Computed values

- tetragonal Ba2MnZn2P2O2 (I4/mmm), on the lattice of Ba2MnZn2As2O2: DFT-HSE06 total magnetic moment per atom 0.55 μB/atom
- cubic CrIr3 (Pm-3m): LAK total magnetic moment per atom 0.33 μB/atom